DFT results

cubic AuAgIn in No. 216 | PET-OMat-S (machine-learned potential) | frequency of the lowest Γ-point optical mode (negative values denote imaginary frequencies): 95.79 1/cm
zinc-blende ZnS in F-43m | PBE0@PBE | computed Eg: 4.15 eV; vs experimental value: band gap 3.6 eV (sphalerite)